First-principles data

CaSc2In3 [P4/mmm], (110) facet, film 10.1 angstroms in thickness; hybrid DFT (HSE06); work function 3.6 eV